First-principles data

1. *Ti(NH$_2$)I$_3$ → *Ti(NH)I$_3$ + *H on the N/Ti-terminated TiN(100) facet: RPBE//rev-vdW-DF2 (remark: this method puts whole depositions too far uphill) Δ$_r$E for separately adsorbed species 0.68 eV
2. elementary step NH$_2$NH* → NHNH* + H* on F-covered Rh(111) with 11.9 preadsorbed F atoms per nm², in-plane cell area 1.01 nm²: optB88-vdW//rev-vdW-DF2 (remark: not checked against measurements) Δ$_r$E for separately adsorbed species 1.33 eV
3. CH* → C* + H* on O-precovered Mo(110) (10.7 O atoms/nm²), in-plane cell area 1.12 nm²: rev-vdW-DF2 (remark: not checked against measurements; the layer rearranges into a lower form than its reference; the layer has a lower arrangement that the search missed) Δ$_r$E for separately adsorbed species -0.10 eV
4. amorphous SiO$_2$ with 4.1 OH per 100 Å² of surface, reaction [C2H3O2]* + RuCp2 → C5H5* + [C2H3O2]Ru(C5H5) (RuCp2 = bis(cyclopentadienyl)ruthenium) at a full inhibitor layer of acetic acid (bound by AcOH + OH* → C2H3O2* + H2O; 3.4 per nm²), less one molecule per cell,, A = 1.45 nm² per cell: r2SCAN+rVV10 (remark: not checked against measurements; one patch of a glass that a learned potential made; the slab has a lower form) reaction energy from the separated reactants to the adsorbed products 1.32 eV, ΔE$_r$ for non-interacting reactants going to non-interacting products 2.94 eV
5. the reaction Ni(CO)* → Ni* + CO* on Ni/Si-terminated NiSi(111) precovered with 13.0 Si per nm², 1.16 nm² cell: r2SCAN+rVV10//rev-vdW-DF2 (remark: this method puts whole depositions too far uphill) Δ$_r$E for separately adsorbed species 1.12 eV
6. W(110) with a terrace I density of 3.5 per nm², etch step *WI3 + *I → WI4(g) (the W is an adatom, and takes I from the terrace), surface area of 1.13 nm² per cell: rev-vdW-DF2//r2SCAN+rVV10 (remark: not checked against measurements; other bonds change too) energy of reaction to the adsorbed products, desorption energy not included 0.27 eV
7. the reaction (EtCp)* → cyclo[C(CHCH3)CHCHCHCH]* + H* on Ir(111): RPBE//rev-vdW-DF2 (remark: not checked against measurements) Δ$_r$E for separately adsorbed species -0.36 eV
8. hydroxylated α-Al$_2$O$_3$(0001) with 15.3 bridging OH/nm², reaction O-H* + O-SiH2Cl* → (O)2SiH2* + HCl (later ligand exchange; following O-H* + SiH2Cl2 → O-SiH2Cl* + HCl; the grafted Si is bonded to one O of the surface), A = 1.37 nm² per surface cell: ωB97M-V//r2SCAN+rVV10 (remark: not checked against measurements) reaction energy ΔE$_r$ to the isolated products 0.77 eV, E$_{rxn}$, adsorbed final state, no desorption 0.44 eV, desorption energy E$_{des}$ (gaseous product) 0.33 eV
9. the reaction CH2CHCCH2O* → CHCHCCH2O* + H* on Ru(10-15): rev-vdW-DF2 (remark: not checked against measurements) Δ$_r$E for separately adsorbed species -0.39 eV
10. a-Si$_3$N$_4$ slab terminated by NH$_2$ (4.3 nm⁻²) and NH (4.3 nm⁻²), reaction [CH3O3S]* + Ru(tmm)(CO)3 → [CH3O3S]Ru(tmm)(CO)2* + CO (Ru(tmm)(CO)3 = tricarbonyl(trimethylenemethane)ruthenium) at a full inhibitor layer of methanesulfonic acid (bound by MeSO3H + NH2* → CH3SO3* + NH3; 3.4 per nm²), less one molecule per cell,, A = 1.16 nm² per cell: optB88-vdW//r2SCAN+rVV10 (remark: not checked against measurements; its edge-sharing tetrahedra may be unusually reactive; one patch of a glass that a learned potential made; the slab has a lower form) reaction energy from the separated reactants to the adsorbed products 0.59 eV, ΔE$_r$ for non-interacting reactants going to non-interacting products 0.83 eV
11. C2(ads) → 2 C(ads) on Al$_3$Ta(110) (Al termination): r2SCAN+rVV10//rev-vdW-DF2 (remark: not checked against measurements) Δ$_r$E for separately adsorbed species 1.24 eV
12. dissociation of adsorbed SiF$_2$N(CH$_3$)$_2$ into adsorbed N(CH$_3$)$_2$ and SiF$_2$ on the Si-terminated NbSi$_2$(10$\bar{1}$2) surface: rev-vdW-DF2 (remark: not checked against measurements) Δ$_r$E for separately adsorbed species 0.35 eV
13. amorphous TiO$_2$ with 4.1 OH per 100 Å² of surface, reaction O-[C6H11]* + MoO2Cl2 → O-MoOCl2(O[C6H11])* at a full inhibitor layer of 3-hexyne (bound by hexyne + H* → C6H11*; 2.7 per nm²), less one molecule per cell,, A = 1.46 nm² per cell: rev-vdW-DF2//r2SCAN+rVV10 (remark: not checked against measurements; one patch of a glass that a learned potential made) reaction energy from the separated reactants to the adsorbed products -0.87 eV
14. the reaction Mo(CH3C(CH2)(CH3)N)((CH3)3CN)(N(CH3)2)2* → Mo((CH3)3CN)(N(CH3)2)2* + CH3C(CH2)(CH3)N* on Si-terminated hexagonal MoSi2(10-11): optB88-vdW//rev-vdW-DF2 (remark: this method puts whole depositions too far uphill) Δ$_r$E for separately adsorbed species -0.60 eV
15. Mo(HBr)N* dissociation to MoN* + HBr* on β-Mo$_2$N(001) (Mo/N termination): RPBE//rev-vdW-DF2 (remark: this method puts whole depositions too far uphill) Δ$_r$E for separately adsorbed species 0.37 eV
16. SiH$_2$OH* → SiH$_2$* + OH* on Si-terminated tetragonal WSi$_2$(112): RPBE//rev-vdW-DF2 (remark: not checked against measurements) Δ$_r$E for separately adsorbed species -0.52 eV
17. amorphous HfO2 with 6.7 OH per nm², reaction [C6H6N]* + HfCl4 → Cl* + [C6H6N]HfCl3 at a full inhibitor layer of aniline (bound by aniline + OH* → C6H6N* + H2O; 4.2 per nm²), less one molecule per cell,, 1.19 nm² cell: r2SCAN+rVV10 (remark: not checked against measurements; one patch of a glass that a learned potential made) ΔE$_r$ for non-interacting reactants going to non-interacting products 0.19 eV
18. Cu2O(100) with 5.6 bridging OH per nm² (a model of copper's native oxide), reaction HfCp(OMe)3 → Hf(C5H5)(OMe)2* + OMe* (with one of the surface's OH pulled off it and onto the Hf, so that the unit has no bond to the surface; HfCp(OMe)3 = (cyclopentadienyl)trimethoxohafnium), 1.43 nm² cell: HSE06-D3(BJ)//r2SCAN+rVV10 (remark: not checked against measurements; a product has no bond to the surface, and might desorb) reaction energy from the separated reactants to the adsorbed products -1.27 eV
19. *RuCl₂(CO) → *RuCl₂ + *CO on the Al-terminated (100) facet of RuAl: r2SCAN+rVV10//rev-vdW-DF2 (remark: this method puts whole depositions too far uphill) Δ$_r$E for separately adsorbed species 1.73 eV
20. surface reaction Al(CH$_3$CH(CH$_2$)CH$_3$)F(ads) → AlF(ads) + CH$_3$CH(CH$_2$)CH$_3$(ads) on NiAl(110) with Al/Ni termination: optB88-vdW//rev-vdW-DF2 (remark: this method puts whole depositions too far uphill) Δ$_r$E for separately adsorbed species 0.81 eV
21. p(2×2) asymmetric-dimer reconstruction of bare Si(100), etch step (*Si)2(*SiF)SiF → (*Si)2SiF2 + *Si (F moving from its neighbour; once the site has reacted with 1 F2), surface area of 1.18 nm² per cell: rev-vdW-DF2//r2SCAN+rVV10 (remark: not checked against measurements; other bonds change too) reaction energy (to the product, at the best site found) 1.29 eV
22. AlH$_2$(Me-amd)* → AlH$_2$* + Me-amd* on CoAl(110) (Al/Co termination), Me-amd: N,N'-dimethylacetamidinate: r2SCAN+rVV10//rev-vdW-DF2 (remark: this method puts whole depositions too far uphill; the slab's lower magnetic state isn't used) Δ$_r$E for separately adsorbed species 0.78 eV
23. bare Si0.5Ge0.5(100), with buckled dimers (p(2×2)), reaction Ge2H6 → GeH3* + GeH3*, 1.22 nm² cell: rev-vdW-DF2//r2SCAN+rVV10 (remark: not checked against measurements; one random arrangement of the alloy) reaction energy from the separated reactants to the adsorbed products -1.85 eV
24. SiF$_3$I* dissociation into SiF$_2$I* and F* on the Si-terminated C49-TiSi$_2$(021) surface (a < c < b): optB88-vdW//rev-vdW-DF2 (remark: not checked against measurements; a pose with a barely broken bond is lower) Δ$_r$E for separately adsorbed species -0.52 eV